Calculated properties

* polar orthorhombic zirconium oxide, Si incorporated on the O sublattice, Wyckoff 4a site, coordinated by 3 Zr and 1 O, mean neighbour distance 2.23 Å: r2SCAN meta-GGA distance from the Si atom to its nearest neighbour, O (charge 0) 1.78 Å, displacement of the Si atom from the lattice site (charge 0) 0.91 Å, distance from the Si atom to its nearest neighbour, Zr (charge -2) 2.42 Å, displacement of the Si atom from the lattice site (charge -2) 0.80 Å
* Ta(NMe2)5 adsorbed on amorphous SiO2 with 4.1 Si-CH3 per nm², not dissociated, surface concentration 0.69E14 cm-2: HSE06-D3//r2SCAN+rVV10 (remark: not checked against measurements; one small patch, and a learned potential made the glass) adsorption energy (negative if bound) -0.85 eV
* bare Co(0001) surface, reaction [C2H5O]* + MoO2Cl2 → Cl* + [C2H5O]MoO2Cl at a full inhibitor layer of ethanol (bound by EtOH → C2H5O* + ½ H2; 5.4 per nm²), simulation cell cross-section 1.47 nm²: rev-vdW-DF2//r2SCAN+rVV10 (remark: not checked against measurements; the top may be a constrained point on the way into the layer) transition-state energy (relative to the separated reactants) -0.04 eV
* the gas-phase reaction TeMe(OtBu) → TeMe + OtBu: ωB97M-V//PBE0-D3(BJ) (remark: not checked against measurements; spin-orbit coupling is treated only roughly) bond dissociation enthalpy at 298 K 211.5 kJ/mol, Gibbs energy of reaction at 298 K and 1 bar 162 kJ/mol, Gibbs energy of reaction at 500 K and 1 bar 127 kJ/mol, Gibbs energy of reaction at 700 K and 1 bar 92 kJ/mol
* H12Si108 model of a-Si:H with 10% H, reaction Si-H + H2 → Si-H + H2 of one molecule with one Si-H bond, at one 1.5 Å bond picked as typical, with the attacked Si bonded to H at 1.50, Si at 2.33, Si at 2.35 and Si at 2.48 Å, and the leaving H to 1 Si, before the molecule comes: r2SCAN+rVV10 (remark: a learned potential made the glass) Bader charge of the attacked Si 0.65 e, Bader charge of the leaving H -0.62 e
* gas-phase reaction ScEt3 + NH3 → ScEt2(NH2) + C2H6: r2SCAN-D4//PBE0-D3(BJ) (remark: not checked against measurements) reaction enthalpy at 298 K -124.1 kJ/mol
* O + Y system (two neutral atoms in free space), zero of energy at infinitely separated atoms, lowest electronic state obtained: scalar-relativistic LDA (remark: not checked against measurements) interaction energy (0.45 Å apart) 877.6 eV, interaction energy (0.5 Å apart) 652.6 eV, interaction energy (0.6 Å apart) 376.5 eV, interaction energy (0.7 Å apart) 217.0 eV, interaction energy (0.8 Å apart) 122.6 eV, interaction energy (0.9 Å apart) 67.84 eV
* intermediate species in the vapor-phase ligand exchange of RhCl(CO)2 with Zn(C2H5)2 producing Rh(C2H5)(CO)2 and Zn(C2H5)Cl, singlet state, old and new bonds both present: ωB97X-D3(BJ) Rh-Cl distance (bond that the reaction breaks) 2.40 Å, Rh-Cl Mayer bond order (bond that the reaction breaks) 0.48, Zn-C distance (bond that the reaction breaks) 2.40 Å, Zn-C Mayer bond order (bond that the reaction breaks) 0.26, Rh-C distance (bond that the reaction forms) 2.13 Å, Rh-C Mayer bond order (bond that the reaction forms) 0.65
* bare TiN(100) slab, reaction RuCp2 → C10H9Ru* + H* (by C-H scission, with the H going to the surface's N; RuCp2 = bis(cyclopentadienyl)ruthenium) at a full inhibitor layer of 3-hexyne (bound by hexyne → C6H9* + ½ H2; 2.8 per nm²), simulation cell cross-section 1.78 nm²: r2SCAN+rVV10 (remark: not checked against measurements; a spectator ligand has slipped on or left its metal; an unconfirmed saddle) transition-state energy (relative to the separated reactants) 2.64 eV, shift of the transition-state energy by the inhibitor (inhibited less uninhibited surface, each at its best site) 2.41 eV
* gaseous Ta(tBu)Cl4, name: (tert-butyl)tetrachlorotantalum: ωB97M-V//ωB97X-D3(BJ) Ta 5d share of the extra electron's orbital in the relaxed anion 73 %, Cl 3p share of the extra electron's orbital in the relaxed anion 19 %, share of the extra electron's orbital in the relaxed anion that lies outside the free atoms' occupied shells 6 %, root-mean-square radius of the extra electron's orbital in the relaxed anion 1.7 Å
* gas-phase dissociative electron attachment e⁻ + Hf(NH2)3(NMe2) → Hf(NH2)3⁻ + NMe2: B2GP-PLYP-D3(BJ)//ωB97X-D3(BJ) (remark: not checked against measurements) thermochemical threshold energy at 0 K 3.82 eV
* hydrolytic Si–N scission mediated by aqueous H3PO4 in a Si(NH2)3-N(SiH3)2 cluster representing silicon nitride, microsolvated by 3 extra waters, 1 mol/L etchant, associative route: ωB97M-V/SMD//B3LYP-D4 (remark: this method missed its lab check; the change with temperature is unreliable; probably overstates the barrier, as another protonated group would leave first; ωB97M-V's Si-N barriers are far below those from measured etch rates) Gibbs energy barrier at 80 °C (largest rise from the reactants or any minimum reached first, even off the path) 95.1 kJ/mol, log10 of the Eyring rate per bond in s⁻¹ (80 °C, 1 mol/L of etchant) -1.2, Gibbs energy barrier at 160 °C (largest rise from the reactants or any minimum reached first, even off the path) 94.6 kJ/mol, log10 of the Eyring rate per bond in s⁻¹ (160 °C, 1 mol/L of etchant) 1.5
* gaseous Sn(NEtMe)2, name: bis(ethylmethylamido)tin: binary-encounter-Bethe (BEB) theory on Hartree-Fock orbitals with an ωB97M-V threshold (remark: not checked against measurements) total electron-impact ionization cross section at 50 eV 23.8 Å², total electron-impact ionization cross section at 70 eV 25.0 Å², total electron-impact ionization cross section at 100 eV 24.1 Å², total electron-impact ionization cross section at 200 eV 18.9 Å², total electron-impact ionization cross section at 500 eV 11.0 Å², total electron-impact ionization cross section at 1000 eV 6.63 Å²
* SiC (carborundum) in #186, substitutional V on the Si site at the (6,2) double Shockley stacking fault on the (0001) plane, 4H polytype, Zhdanov notation read towards the Si face, charge state +1: r2SCAN (VASP) Bader charge of V (on the site nearest the fault plane) 1.7 e, shortest V-C distance (on the site nearest the fault plane) 1.920 Å, displacement of V off its site (on the site nearest the fault plane) 0.00 Å, Bader charge of V (far from the fault) 1.7 e, shortest V-C distance (far from the fault) 1.922 Å, displacement of V off its site (far from the fault) 0.04 Å
* SiH3Cl on Si-terminated CoSi2(111) with 16.1 preadsorbed Si atoms per nm², cell cross-section 1.12 nm^2: rev-vdW-DF2 Si-H bond length within the adsorbate 1.49 Å, Si-Cl bond length within the adsorbate 2.08 Å
* CH3I(ads) → CH3(ads) + I(ads) on RhAl(110) with mixed Al/Rh termination: RPBE//rev-vdW-DF2 activation barrier from the adsorbed reactant 0.80 eV, energy of the transition state relative to the gas-phase reactant 0.52 eV